DFT-PBE predicts that CuAlSiSe$_{4}$ (space group I-4, No. 82) (under biaxial strain of +1.5% in the (001) plane) has a ΔE vs. the undeformed cell of 2.019 meV per atom and a direction-averaged in-plane stress σ$_{ip}$ (positive for tension) of 0.881 GPa.

PBE+D3(BJ) gives GeF2 (space group Pnma) (+0.75% biaxial strain in the (001) plane) a ΔE vs. the undeformed cell of 0.221 meV per atom and a direction-averaged in-plane stress σ$_{ip}$ (positive for tension) of 0.293 GPa.

DFT (LDA) predicts that Hf3ZrO8 (space group P-42m) (-2% uniaxial strain along [001]) has a ΔE vs. the undeformed cell of 5.108 meV per atom and a uniaxial stress (+ tensile, − compressive) of -7.478 GPa.

PBE+D4 gives InGa2AlAs4 (space group R3m) (-3% uniaxial strain along [0001], other dimensions held) a ΔE vs. the undeformed cell of 9.277 meV per atom and a uniaxial stress (+ tensile, − compressive) of -4.159 GPa.